Computed values

r²SCAN+rVV10 gives a shorted capacitor of polar (Pca21) Hf0.5Zr0.5O2 (001) between W(110) electrodes (8 cation planes thick, ordered alloy, bcc W strained to fit the film, abrupt single-domain model, polarization counted from cubic fluorite, with 1/6 O removed for each outermost cation at its top interface, polarized toward the top interface) (remark: not checked against measurements; includes any change in the interface's reconstruction) an energy relative to the stoichiometric interface (O2 reference at 0 K, uncorrected) of 4.84 eV per O removed.
r2SCAN gives an Ag atom occupying an Ru site in amorphous Ru70Ta30 (mean value over the sites sampled) (remark: not checked against measurements; a learned potential made the glass; only 2 sites gave a value; sites were chosen for an easy hop of the host's atom) an impurity–vacancy binding energy with a neighboring V_Ru (positive values mean attraction) of 0.25 eV and an Em into a neighbouring V_Ru of 0.14 eV.
r²SCAN+rVV10 predicts that a free-standing (011) slab of polar orthorhombic (Pca21) Hf0.5Zr0.5O2 with 8 cation layers (P along c, Hf and Zr ordered on alternate planes, F⁻ adsorption on the positive side and F-for-O substitution on the negative side, 1 of each per 37 Å²) (remark: not checked against measurements) has an E_surf (mean of both faces, relative to the crystal and free HF and H2O at 0 K) of 1.18 J/m^2, an excess energy over the bulk monoclinic (P21/c) polymorph and free HF and H2O molecules at 0 K of 384.7 meV per cation, a ΔE_bulk of the parent phase relative to the m-phase (P21/c) of 38.7 meV per cation and a vacuum level step across the film (positive-polarization side minus negative-polarization side) of 2.03 eV.
r²SCAN+rVV10 predicts that one Cr atom on free-standing monolayer h-BN with a single N vacancy (remark: not checked against measurements) has a penetration barrier from above, relative to the landing site of 2.58 eV and a through-sheet diffusion barrier from below, starting at the landing site of 2.58 eV.
HSE06 on r²SCAN geometries gives an O atom (bonded to 3 In and 1 Zn; 2.69 Å from the defect) at an O vacancy (charge 0; the missing O was bonded to 3 In and 1 Ga; nearest metals In at 1.7 Å, Ga at 1.8 Å, In at 2.4 Å, In at 2.6 Å and Zn at 3.3 Å) in a-InGaZnO4 (low density, 5.53 g/cc) (remark: such values missed their lab check; a learned potential made the glass; the sign means little, as η is near 1) an oxygen-17 quadrupolar coupling C_Q of -2.65 MHz.
PBE0-D3(BJ) on r²SCAN+rVV10 geometries predicts that one H2O molecule in amorphous organosilicate dielectric (SiCOH) with a CH2 bridge fraction of 0.25 (model composition Si32C16O48H32) (at the bottleneck of one simulation cell, within a ring of 8 Si, 2 C and 6 O, centered 1.51 Å from the nearest atom of the unperturbed glass, shortest contact H···O 1.78 Å) (remark: not checked against measurements; the glass is a bond-switching model) has a bottleneck energy of the easiest permeation path through the glass, relative to the permeant in vacuum of 0.08 eV and an energy barrier for diffusion along the easiest path through the glass (highest point minus lowest-energy site) of 0.55 eV.
ωB97X-D3(BJ) gives gaseous MnCp(OH) (name: (cyclopentadienyl)(hydroxo)manganese) a ZPE correction of 2.605 eV.
ωB97M-V//r²SCAN+rVV10 gives the reaction [C5H7O2]* + Mo(cht)(CO)3 → [C5H7O2]Mo(cht)(CO)2* + CO (Mo(cht)(CO)3 = tricarbonyl(cycloheptatriene)molybdenum) at a full inhibitor layer of acetylacetone (enol) (bound by Hacac + OH* → C5H7O2* + H2O; 3.6 per nm²) on amorphous Al2O3 surface bearing 7.2 OH groups per nm² (cell footprint 1.11 nm²) (remark: not checked against measurements; an unconfirmed saddle; one patch of a glass that a learned potential made; the slab has a lower form) an apparent barrier (transition state vs. separated reactants) of 0.85 eV and an activation barrier from the adsorbed state of 1.62 eV.
RPBE//rev-vdW-DF2 gives the elementary reaction SiO* → O* + Si* on the Si-terminated (011) surface of PtSi in the b < a < c axis setting (remark: not checked against measurements; the surface itself rearranges) a ΔrE for separately adsorbed species of 0.74 eV.
r²SCAN-D4//ωB97X-D3(BJ) predicts that the gas-phase conversion of MoO2Cl2 to MoO2(CH3O)Cl via protonolysis by CH3OH with release of HCl (remark: the same calculation in ωB97M-V missed its lab check on activation energies) has a H(TS) − H(separated reactants) at 298 K on the singlet (S = 0) surface of 15.1 kJ/mol.
r²SCAN-D4//ωB97X-D3(BJ) predicts that the gas-phase dissociative electron attachment e⁻ + CH2=CMeCOOMe → CH3C(CH2)C(O)OCH2 + H⁻ (parent molecule: methyl methacrylate) (remark: not checked against measurements; a structure keeps a stray imaginary mode) has an Eth (thermochemical, 0 K) of 3.26 eV.
RPBE predicts that the As_Si substitutional defect at the (112) symmetric [1-10]-tilt grain boundary in C11b MoSi2 (one impurity atom per 0.82 nm²) (remark: not checked against measurements) has a ΔW_sep per solute atom (Rice-Wang), solute at the most stable site of either fracture surface, negative for embrittlement of -1.15 eV.
ωB97M-V//ωB97X-D3(BJ) gives the gas-phase dissociative electron attachment e⁻ + SnHMe3 → SnMe3⁻ + H (remark: not checked against measurements) an Eth (thermochemical, 0 K) of 1.69 eV.
RPBE predicts that a 4-atom Pd cluster on Mo(110) (lowest form found, unreacted with the surface) (remark: the same calculation in r2SCAN+rVV10 missed its lab check; this method wrongly makes the bulk metal magnetic) has an energy per metal atom referenced to the bulk phase of the metal of -0.72 eV.
r²SCAN+rVV10//rev-vdW-DF2 predicts that the (011) surface of ZrSi2 in Cmcm (outer planes as cut: Zr/Si2/Zr/Si at depths of 0.0/0.5/1.0/1.2 Å, axes: 3.7 × 14.8 × 3.7 Å) (remark: not checked against measurements) has a work function of 3.85 eV. As measured, ZrSi2 (Cmcm) has a work function of 4.1 eV.
optB88-vdW//r²SCAN+rVV10 gives the reaction [C5H9O2]* + Mo(CO)6 → [C5H9O2]Mo(CO)5* + CO at a full inhibitor layer of pivalic acid (bound by tBuCOOH + OH* → C5H9O2* + H2O; 2.8 per nm²) on amorphous SiO2 surface bearing 4.1 OH groups per nm² (cell footprint 1.45 nm²) (remark: not checked against measurements; one patch of a glass that a learned potential made; the slab has a lower form) an apparent barrier (transition state vs. separated reactants) of 0.61 eV, an activation barrier from the adsorbed state of 1.35 eV, a reaction energy with the products still adsorbed, referenced to the separated reactants of 0.28 eV and an overall energy change of reaction from isolated reactants to isolated products of 0.34 eV.
RPBE//rev-vdW-DF2 predicts that dissociation of adsorbed cyclo[CH(CH2CH3)CH2CH2CH2CH2] into cyclo[C(CH2CH3)CH2CH2CH2CH2]* and H* on Rh(211) has an apparent activation barrier, referenced to the gas-phase reactant of 1.20 eV.
LDA predicts that Hf0.5Zr0.5O2 in the monoclinic P21/c structure, cation sublattice 6.25% occupied by W and 3.12% vacant to compensate the dopant charge (cell and ions relaxed to zero stress, single Zr15Hf14W2O64 SQS cell) (remark: not checked against measurements) has a ΔE vs. Pca2_1 of -36.3 meV per formula unit.
r2SCAN predicts that N_i in tetragonal barium titanium oxide (remark: the perfect host is probably unstable at 0 K; the spin is unsure; a lower state may be missing) has a no. of unpaired electrons for defect charge +3 of 0.0, a no. of unpaired electrons for defect charge +2 of 1, a no. of unpaired electrons for defect charge 0 of 1, a no. of unpaired electrons for defect charge -1 of 0.0, a N local moment for q = +2 (PAW sphere) of 0.46 Bohr magnetons and a N local moment for q = 0 (PAW sphere) of 0.47 Bohr magnetons.
r²SCAN+rVV10 gives the (100) 180° domain wall in orthorhombic Pca21 Hf0.5Zr0.5O2 (with the tetragonal pattern kept and the polar layers in register, cations ordered in planes that alternate along c, at -2% biaxial strain across the polar axis) (remark: not checked against measurements; the cell's two walls differ) a domain wall formation energy (DWE) of 293.5 mJ/m² and a DW motion barrier for a uniform one-step displacement of the whole wall, O confined to its cation tetrahedron of 77.0 mJ/m².
r²SCAN+rVV10 gives the reaction Al-O + H2O → Al-OH + H-O of one molecule with one Al-O bond in amorphous MgAl2O4 (at one 1.91 Å bond picked as typical, with the attacked Al bonded to 6 O, and the leaving O to 3 Al and 1 Mg at angles of 91°, 95° and 166° to the bond) (remark: this method missed its lab check on reaction energies; a learned potential made the glass; other bonds change too; the search is unsure in glasses with a metal) a reaction free energy ΔG (T = 25 °C, p = 1 bar for each gas) of 0.42 eV, a reaction free energy ΔG (T = 400 °C, p = 1 bar for each gas) of 1.07 eV and a reaction free energy ΔG (T = 900 °C, p = 1 bar for each gas) of 1.89 eV.
HSE06 predicts that N-vacancy defect near the interface between Si4O5N2 and Si(001) (z = 0.1 Å into a-Si4O5N2 (z = 0 at interface 2), bonding neighbors: 3 Si) (remark: one site in one model; a metastable level; the defect moves or rebonds away from this site; this method missed its lab check) has a vertical charge transition level above the Si VBM (charge 0 → +1) of 0.77 eV, a Franck-Condon relaxation energy in charge state +1 after the vertical transition from 0 of 0.29 eV and a 1D configuration coordinate offset ΔQ, charge states +1/0 of 1.8 amu^½ Å.
r²SCAN+rVV10 gives Hf0.75Zr0.25O2:Sr (Pca2₁, 6.25% cation-site substitution, 3.12% of O sites vacant for charge balance) (zero external stress, one Hf23Zr7Sr2O62 SQS supercell, one domain, index 1 for the long axis and 3 for the polar axis, pointing along P relative to fluorite) an electronic (clamped-ion) part of the piezoelectric coefficient e33 of 0.53 C/m2, an internal-strain term of e33 of -1.99 C/m2 and a C33 at fixed internal atomic coordinates of 419 GPa.
PBE0-D3(BJ)//ωB97X-D3(BJ) gives the gas-phase dissociation Ru(MeCp)(NH2) → Ru(MeCp) + NH2 (remark: not checked against measurements) a ΔE_diss(0 K) of 3.92 eV.